am-InGaZnO4, Ga atom (with a share of the trapped electrons; neighbours O at 1.85, 1.86 and 1.93 Å; nearest metal Zn at 2.55 Å; 3.03 Å from the defect) at interstitial H (charge -1; as a hydroxyl; nearest metals Zn at 2.5 Å, Zn at 2.5 Å, Ga at 2.7 Å, In at 2.9 Å and Ga at 3.0 Å) by HSE06 ΔSCF on r2SCAN geometries (remark: not checked against measurements; a learned potential made the glass; it may ionize in a larger cell; metals trap two of the electrons, and in HSE06 such forms are almost never as stable as charge +1; without the cell's charged background, about 0.2 eV higher per unit of positive charge) -> Ga 2p core-level binding energy shift relative to the Ga average in the defect-free film -1.12 eV